First-principles data

Task: estimate the r²SCAN result for vacancy-mediated Sc diffusion in Nb (niobium metal) (Im-3m) (on Nb's site, paired with a vacancy of Nb).
Answer: Bader charge on Sc at the saddle point 1.32 e, μ(Sc) at the transition state 0 Bohr magnetons, saddle-point relaxation volume -4.0 Å³ and minimum Sc-Nb distance at the transition state 2.89 angstrom

Task: estimate the r²SCAN result for a Sc substitutional on Mo in MoP (molybdenum monophosphide) (P-6m2).
Answer: q_Bader(Sc) 1.51 e, Sc magnetic moment 0 Bohr magnetons, Ω_rel 6.3 Å³, minimum Sc-P distance 2.53 angstrom and minimum Sc-Mo distance 3.18 angstrom

Q: What does r²SCAN give for Sc hopping between interstitial positions in WN (tungsten mononitride) (Pm-3m) (remark: a structure wasn't relaxed in its final electronic state)?
A: The net atomic charge of Sc from Bader analysis, lowest-energy state is 1.73 e, the m_Sc, lowest-energy state is 0 Bohr magnetons, the relaxation volume Ω_rel of the lowest-energy state is 9.5 Å³ and the closest Sc-N contact in the lowest-energy structure is 2.10 angstrom.

Task: estimate the r²SCAN result for a Sc substitutional on vanadium in VN (vanadium mononitride) (P-6m2).
Answer: q_Bader(Sc) 1.64 e, Sc magnetic moment 0.13 Bohr magnetons, Ω_rel 5.6 Å³, minimum Sc-N distance 2.13 angstrom and minimum Sc-V distance 2.65 angstrom

Task: estimate the r²SCAN result for Sc on Zr's site next to Ti on Zr's site in monoclinic ZrO2 (P21/c) (charge -1, atom: Sc with 7 O at 2.06 to 2.31 Å, part of the defect).
Answer: ground-state Bader charge of Sc 2.12 e